First-principles data

Task: estimate the RPBE at r2SCAN's lattice result for Al on Y's site in cubic Y2O3 (space group Ia-3) (charge -1, C1 but nearly C2 symmetry).
Answer: average distance between the defect Al atom and 4 neighboring O atoms 1.875 Å

Q: What does DFT (r2SCAN) give for Al on La's site next to F on O's site in hexagonal La2O3 (space group P-3m1) (charge +1, at a 6-fold site of O, Cs symmetry)?
A: The average Al–O bond length (4 bonds of the defect Al, 70-site supercell, single k-point) is 1.801 Å, the shortest F–La bond length at the defect (70-site supercell, single k-point) is 2.586 Å and the net μ_spin is 0 μB.